DFT results

compound; symmetry; functional; remark; result
triclinic C6H12MgO14P2; P-1; HSE; -; "calculated direct gap Eg^dir 4.72 eV; calculated band gap including spin-orbit coupling 4.72 eV"
rhombohedral La3TiAl8; R3m; r²SCAN; -; "elastic tensor component C11 134 GPa; elastic tensor component C12 46.4 GPa; elastic tensor component C13 44.4 GPa; elastic tensor component C33 125 GPa; elastic tensor component C44 47.3 GPa; elastic tensor component C14 4.7 GPa"
cubic LiMoFeAl; F-43m; r²SCAN; -; "threshold photon energy ħω_ib for interband absorption 0.57 eV; −ε1/ε2 at 633 nm 0.18; solar absorptance at zero transmittance 35 %; light transmittance τv of a 10 nm layer 14 %; interband ε2 averaged over 800–2500 nm 42"
Rb2PoBr6; I4/m; r2SCAN+rVV10 shifted to the HSE06 gap; -; "long-wavelength limit of the optical refractive index n∞ 2.10; high-frequency dielectric constant 4.43; index of refraction n for 589 nm light 2.24; Δn(λ → ∞) 0.010; birefringence at 589 nm 0.016; reciprocal dispersive power 10"
NaOH; Pbcm; r²SCAN; -; "electron occupation of the 2p subshell per oxygen atom 5.2; VBM-referenced center of mass of the occupied O 2p partial DOS -1.73 eV; electron occupation of the 1s subshell per hydrogen atom 0.3; VBM-referenced center of mass of the occupied H 1s partial DOS -4.72 eV"
cubic Ti3Sb; -; r²SCAN; -; "shear modulus 64.2 GPa; elastic modulus 164 GPa; Poisson's ratio ν 0.27; crystal density 6.17 g/cm^3; bulk modulus B 120 GPa; A^U 0.34"
tetragonal Ca2ScPt4Ga3; P-4m2; r²SCAN; -; "3d-projected local density of states at the Fermi level per eV per calcium atom 0.33; 3d-projected local density of states at the Fermi level per eV per scandium atom 0.63; 5d-projected local density of states at the Fermi level per eV per platinum atom 0.18; 4s-projected local density of states at the Fermi level per eV per gallium atom 0.052; 4p-projected local density of states at the Fermi level per eV per gallium atom 0.43"
SnTeSe; Pmn21; r2SCAN+rVV10; -; "avg. Bader charge (Sn) 1.10 e; avg. Bader charge (Te) -0.40 e; avg. Bader charge (Se) -0.70 e"
orthorhombic IrPS; Pca21; r²SCAN; -; cohesive energy including spin-orbit coupling 5.11 eV atom⁻¹
trigonal Rb2MgNiH6; P-3m1; r²SCAN; -; net magnetic moment μ 0.00 μ_B/atom
Hf4C3N; R-3m; r²SCAN; -; "electron occupation of the 5d subshell per hafnium atom 2.6; hafnium 5d band centre (filled states only, Fermi level at zero) -4.27 eV; electron occupation of the 2p subshell per carbon atom 3.4; carbon 2p band centre (filled states only, Fermi level at zero) -3.47 eV; electron occupation of the 2p subshell per nitrogen atom 4.2; nitrogen 2p band centre (filled states only, Fermi level at zero) -5.03 eV"
orthorhombic Na4Ra3Sb4; Immm; r2SCAN with spin–orbit coupling; -; "spin-splitting energy ΔE (VB) 0.00 meV; valence-band spin-splitting coefficient α 0.00 eV Å; conduction-band spin splitting Δc 0.00 meV; conduction-band spin-splitting coefficient α 0.00 eV Å"
orthorhombic NiRuPt2; Pmmm; r²SCAN; -; "nearest-neighbour Pt–Pt distance 2.65 Å; shortest Ni–Ru bond length 2.68 Å"
Ni9PtGe2; P4/mmm; r²SCAN; -; net magnetic moment μ 0.31 μ_B/atom
K4NpF10; I4/m; r²SCAN; -; Np atomic magnetic moment μ(Np) 1.23 μ_B
tetragonal La2Ir4AlSi3; P-4m2; r²SCAN; -; "5d-projected local density of states at the Fermi level per eV per lanthanum atom 0.82; 4f-projected local density of states at the Fermi level per eV per lanthanum atom 0.10; 5d-projected local density of states at the Fermi level per eV per iridium atom 0.45; 3p-projected local density of states at the Fermi level per eV per aluminum atom 0.56; 3p-projected local density of states at the Fermi level per eV per silicon atom 0.44"
orthorhombic MgZnGa; Amm2; r²SCAN; -; "average Bader volume of Mg 6.7 Å³; average Bader volume of Zn 18.8 Å³; average Bader volume of Ga 26.8 Å³"
tetragonal MgTiCuIn; P4mm; r²SCAN; -; "shear modulus 45.4 GPa; elastic modulus 115 GPa; Poisson's ratio ν 0.27; crystal density 5.90 g/cm^3; bulk modulus B 81.6 GPa; A^U 0.43"
orthorhombic K2AgP; Cmcm; r2SCAN+rVV10; -; "elastic tensor component C44 24.8 GPa; elastic tensor component C55 8.3 GPa; elastic tensor component C66 8.0 GPa"
ScRh6SiAs3; P-6m2; r²SCAN; metallic, and in good metals electrons carry most of the heat; "K/G 2.98; longitudinal sound velocity vL 5.69 km/s; sound velocity vT (shear mode) 2.74 km/s; average elastic wave velocity vm 3.08 km/s; θD 373 K; amorphous limit of the lattice thermal conductivity 1.0 W m-1 K-1"
orthorhombic Sc6Mn2Ga; Immm; r²SCAN; -; "average Bader volume of Sc 15.4 Å³; average Bader volume of Mn 29.8 Å³; average Bader volume of Ga 36.5 Å³"
rhombohedral Tl2Hg(SeO3)2; R-3m; r²SCAN; -; "average Bader volume of Tl 26.6 Å³; average Bader volume of Hg 18.2 Å³; average Bader volume of Se 15.4 Å³; average Bader volume of O 14.9 Å³"
ZrIr4Zn2Sn; P4/mmm; r²SCAN; -; interband ε2 averaged over 800–2500 nm 36
CuMn2O6; P-31m; r2SCAN+U+rVV10 shifted to the HSE06 gap; -; "refractive index at 589 nm (E ⊥ c) 3.82; c-axis refractive index at 589 nm 2.58"